Calculations on C<sub>6</sub>H<sub>4</sub>BrNO [P2<sub>1</sub>/c, no. 14] with r2SCAN+rVV10 yield a number of electrons in occupied 2p states per C atom of 2.7, an occupied C 2p band center relative to the valence band maximum of -5.00 eV, a number of electrons in occupied 1s states per H atom of 0.7, an occupied H 1s band center relative to the valence band maximum of -5.79 eV, a number of electrons in occupied 2p states per O atom of 4.6 and an occupied O 2p band center relative to the valence band maximum of -3.24 eV.

Calculations on CeRuAsO [P4/nmm, no. 129] with r²SCAN yield a modulus of elasticity in shear of 55.4 GPa, a Young's modulus of 139 GPa, a ν of 0.26, a mass per unit volume of 8.02 g/cm3, an inverse volume compressibility of 85.3 GPa and a universal anisotropy index (5G_V/G<sub>R</sub> + K<sub>V</sub>/K<sub>R</sub> − 6) of 1.1.

Calculations on CuCr2O4 [I41/amd] with r2SCAN+U yield a depth of the other spin channel's band edge below the valence band maximum of 0.71 eV and a fully spin-polarised energy range at the bottom of the conduction band of 2.19 eV.

With r²SCAN, we obtain for Ta<sub>4</sub>ZnSi [P4/mcc, no. 124] an imaginary part of the interband dielectric function at 3 eV of 17 and an imaginary part of the interband dielectric function at 5 eV of 9.3.